Simulation summary

P-3m1 Sc2C(0001) on Fm-3m CaO(100) was studied in r2SCAN+rVV10, where its shortest distance across equals 2.30 Å and its interface dipole equals 3.49 eV.
AlPO₄(0001)/trigonal GeO₂(10-10), lattice match 2 was studied in r2SCAN+rVV10, where its shortest distance across equals 1.71 Å.
Pm-3m FeCo(110) on Pm-3m BaZrO3(100) was studied in r2SCAN+rVV10, where its shortest distance across equals 1.95 Å and its interface dipole equals 1.75 eV.
I4/mmm WSi2(101) on P63mc AlN(0001)A, fit 2 was studied in r2SCAN+rVV10, where its shortest distance across equals 1.83 Å.
Within r2SCAN+rVV10, Cu(111)/cubic CuI(111)B, lattice match 3 is found to have a shortest distance across of 2.47 Å and an interface dipole of -0.149 eV.
Sb(0001)/tetragonal ZrO₂(100), lattice match 3 was studied in r2SCAN+rVV10, where its shortest distance across equals 3.17 Å and its interface dipole equals -0.127 eV.
Fe(100)/Ba₂SnO₄(001) was studied in r2SCAN+rVV10, where its shortest distance across equals 2.05 Å and its interface dipole equals 2.94 eV.
Within r2SCAN+rVV10, GaSb(111)A/B(10-11) is found to have a shortest distance across of 2.07 Å and an interface dipole of -0.702 eV.